Calculated properties

atomic H on Me-amd-precovered (1.9 nm⁻²) Ru(0001), 1.59 nm² cell, Me-amd: N,N'-dimethylacetamidinate
functional: r2SCAN+rVV10//rev-vdW-DF2
remark: the same calculation in rev-vdW-DF2 missed its lab check on clean surfaces; the clean surface's cell may differ in width
change in adsorption energy from the clean surface (positive if weaker): 0.17 eV